According to PBEsol ΔSCF on r2SCAN+rVV10 geometries, a surface Hf atom (bonded to 5 O, and to O of the adsorbate; 1.3 Å below the adsorbate-free surface's top heavy atom) beside intact adsorbed Mo(CO)6 on bare, unpassivated (001) surface of the monoclinic polymorph of HfO2 (at a coverage of 0.95/nm²) (remark: its lab check passed, but had no case like this; the surface is metastable, as it has a lower form; a bond of the surface opens; less sure for a transition metal in a compound) has a Hf 4f7/2 relative binding energy (substrate line set to zero) of -0.08 eV.